First-principles data

Within vdW-DF-cx, Zn<sub>5</sub>Sr [P6/mmm] (with the lattice vectors of SrPt<sub>5</sub>) is found to have a calculated bandgap energy of 0.00 eV.
Within DFT-PBEsol, VNbTa<sub>3</sub>N<sub>5</sub> [P3m1] is found to have a cell volume per atom of 10.2 Å3/atom.